DFT results

We ran M06 on TiGeO4 (space group I-4m2) (-1% biaxial strain in the (001) plane) and found that its calculated band gap is 4.57 eV.